When the reaction O-H* + Si(nPr)Cl3 → O-Si(nPr)Cl2* + HCl (Si(nPr)Cl3 = trichloro(propyl)silane) on methylated a-SiO$_{2}$ (SiOCH model) with 2.8 Si-CH$_{3}$ and 1.4 OH per nm² (1.45 nm² cell, gas at 10 Pa) is calculated with transition-state theory on optB88-vdW//r²SCAN+rVV10 (remark: r2SCAN+rVV10 missed its lab check on sticking probabilities; one patch of a glass that a learned potential made; the slab may have a lower form), the Arrhenius activation energy of the reaction from the adsorbed state (250 °C) is 1.15 eV, the log10 of the rate constant of the reaction from the adsorbed state in s⁻¹ (250 °C) is -0.1, the log10 of the reverse rate constant in s⁻¹ (250 °C) is -2.7 and the log10 of the reaction probability per collision (250 °C) is -9.9.